When a Pbcn Hf0.5Zr0.5O2 (011) slab in vacuum (3 cation layers) (orientation given in the axes of a 4.9 × 5.7 × 5.2 Å cell, Hf planes alternating with Zr planes, both faces clean) is calculated with r²SCAN+rVV10 (remark: not checked against measurements; it may have no barrier to the lower form; only metastable; the k-mesh can miss a band edge), the electron affinity χ referenced to the bulk CBM on the side with the higher vacuum level is 1.94 eV and the bulk-referenced electron affinity (lower-vacuum-level side) is 1.50 eV.

We ran one-shot HSE06 on r²SCAN+rVV10 orbitals and geometries on a free-standing (110) film of 6 cation layers cut from tetragonal (P42/nmc) ZrO2 (indexed on a 3.6 × 3.6 × 5.2 Å cell, with 1 × (3 O replaced by 2 N) on each face per 26 Å² cell) (remark: not checked against measurements; it may have no barrier to the lower form; only metastable; the k-mesh can miss a band edge) and found that its electron affinity χ referenced to the bulk CBM on the side with the higher vacuum level is 3.21 eV and its bulk-referenced electron affinity (lower-vacuum-level side) is 1.49 eV.

We ran r²SCAN+rVV10 on a free-standing (001) slab of antipolar orthorhombic (Pbca) HfO2 with 6 cation layers (indexed with a = 10.0 Å, b = 5.2 Å, c = 5.0 Å, coverage of 2 HF per 52 Å² on each surface) (remark: not checked against measurements; sensitive to the arrangement of H; the k-mesh can miss a band edge) and found that its average bulk-based EA of the two surfaces is 3.44 eV.